Calculated properties

When O-vacancy defect near the interface of an amorphous Al2O3 film on amorphous InGa3Zn2O8 (site in the amorphous Al2O3 film, 4.2 Å off interface 1, CN = 4 (Al)) is calculated with HSE06 (remark: one site in one model; one charge is only metastable; this method missed its lab check; includes rebonding), the vertical level above valence band of amorphous InGa3Zn2O8 (charge 0 to +1) is 1.61 eV, the relaxation energy after the vertical transition (charge 0 to +1) is 1.65 eV and the mass-weighted displacement ΔQ between the charge states (+1/0) is 5.5 amu^½ Å.